Calculated properties

The point defect Si_Al in CsCl-type NiAl (1 in 16) was studied in PBE, where its density of states within about 0.4 eV of the Fermi level equals 0.417 states/eV per atom.